Compound  Space group  Functional  ρλ along the worst axis [×10⁻¹⁶ Ω m²]  Spin polarization of the current [%]
In4Y5  P63/mcm  DFT-r2SCAN  58.3  3